DFT results

According to MACE-MPA-0 (machine-learned potential), BaLaZn3In in P3m1 has an isotropic shear modulus μ (Hill approximation) of 21.25 GPa, a Hill Young's modulus E_H of 53.28 GPa, a largest normal-mode wavenumber at the simulation cell's Brillouin-zone center of 149.7 cm-1, a Poisson's ratio (Hill) of 0.254, a speed of sound (longitudinal, polycrystalline) of 3.306 km/s and an isotropic aggregate V_S of 1.899 km/s.
According to r2SCAN+D3(BJ), ordered CdSe0.6Te0.4 in R3m has a volume of 30.8 Å³ per atom.
At the HSE06 hybrid DFT level, LuSb2O4Cl in P4/mmm shows a computed energy band gap of 1.80 eV.
According to DFT-LDA, CaCsSCl in R3m has a bulk elastic modulus of 38 GPa.